vdW-DF3-opt1 gives a (11-20)-oriented surface of CaZnGe [P63/mmc, #194] (8.5 Å thick film) a VBM depth below vacuum of 3.75 eV.

PBEsol predicts that a (010)-oriented surface of orthorhombic AGS (7.9 Å thick film) has a VBM depth below vacuum of 5.92 eV.

MGGAC predicts that the (11-20) surface of CsGaBiH [P3m1] (6.8 Å film) has a VBM depth below vacuum of 3.97 eV.

N12-SX predicts that a (110)-oriented surface of Fr2KAlCl6 [Fm-3m, #225] (11.2 Å thick film) has a VBM depth below vacuum of 7.08 eV.

vdW-DF2 gives the (11-20) surface of LaAuO [R-3m] (4.1 Å film) a VBM depth below vacuum of 4.10 eV.

LDA gives a sheet of SnBr2 [P-3m1] (2 layers) a VBM depth below vacuum of 6.55 eV.

r2SCAN gives a (11-20)-oriented surface of Ca3STe2 [P-3m1, #164] (6.4 Å thick film) a VBM depth below vacuum of 4.20 eV.

PBEsol predicts that a (110)-oriented surface of CuBO2 [I-42d, #122] (15.2 Å thick film) has a VBM depth below vacuum of 4.76 eV.